DFT-PBEsol gives the band of the O-H stretch of OH bonded to Hf (the 2nd highest in wavenumber of 3 such; one mode per cell) at the reacting site before the step Hf-O-H* + ZrCl4 → Hf-O-ZrCl3* + HCl (earlier: HfCl4 binds at O-H and loses Cl as HCl, then H2O replaces the grafted group's Cl with OH, releasing HCl (three times)) on α-cristobalite SiO<sub>2</sub>(101) slab bearing 4.9 single silanols (≡Si-OH) per square nanometer of surface (in-plane cell area of 1.6 nm²) (remark: not checked against measurements; rough, from few k-points) a total in-plane IR intensity per cell (both components added) of 140 km/mol.
DFT-PBEsol predicts that the band of the Si-H stretch of SiH bonded to three Si (2 modes per cell) at the reacting site after the step Si-H* + Hf(NEtMe)4 → Si-Hf(NEtMe)3* + HNEtMe on Si(100)-(2×1) with the dangling bond of each dimer atom saturated by H (in-plane cell area of 1.2 nm²) (remark: not checked against measurements; the product may have lower forms) has an out-of-plane IR intensity per cell of 22 km/mol.
rev-vdW-DF2 gives the band of the bend of OH bonded to three Al (the higher in wavenumber of 2 such; 7 modes per cell) on hydroxylated α-Al<sub>2</sub>O<sub>3</sub>(0001) with terminal and bridging OH densities of 5.1 and 5.1 nm⁻² (in-plane cell area of 1.4 nm²) (remark: not checked against measurements) an out-of-plane IR intensity per cell of 180 km/mol.
DFT-PBEsol gives the band of the Ge-N stretch of N bonded to two C and Ge (mixed with the skeletal bend at N bonded to two C and Ge; one mode per cell) at the reacting site after the step Ge-H* + SiMe3(NMe2) → Ge-NMe2* + SiHMe3 on Ge(100)-(2×1), with one H on each dimer atom (1.3 nm² cell) (remark: not checked against measurements; the product may have lower forms; rough, from few k-points) a total in-plane IR intensity per cell (both components added) of 17 km/mol.
DFT-PBEsol gives the band of the wag of NH2 bonded to two Si (one mode per cell) at the reacting site before the step N-MoCl4* + NH3 → N-MoCl3(NH2)* + HCl (earlier: MoCl5 binds at N-H and loses Cl as HCl; one surface proton had also moved) on β-Si<sub>3</sub>N<sub>4</sub>(0001) with NH<sub>2</sub> and NH coverages of 6.0 and 6.0 nm⁻² (in-plane cell area of 1.5 nm²) (remark: not checked against measurements) an out-of-plane IR intensity per cell of 10 km/mol.
DFT-PBEsol gives the band of the skeletal bend at Mo bonded to five C and O (mixed with the skeletal bend at O bonded to C and Hf; the highest in wavenumber of 3 such; one mode per cell) at the reacting site after the step Mo(CO)6 → Mo(CO)5* + CO on OH-covered monoclinic HfO<sub>2</sub>(-111) (2.3 terminal OH nm⁻², 2.3 bridging OH nm⁻²) (in-plane cell area of 1.3 nm²) (remark: not checked against measurements; the product may have lower forms; rough, from few k-points) a total in-plane IR intensity per cell (both components added) of 33 km/mol.
DFT-PBEsol gives the band of the N-H stretch of hydrogen-bonded NH bonded to three Al (one mode per cell) at the reacting site after the step N-H* + MoO2Cl2 → N-MoO2Cl* + HCl on (10-10) surface of AlN with one NH<sub>2</sub> group bonded to each outermost aluminum and one hydrogen atom to each outermost nitrogen (in-plane cell area of 0.9 nm²) (remark: not checked against measurements; the product may have lower forms; rough, from few k-points) a total in-plane IR intensity per cell (both components added) of 470 km/mol.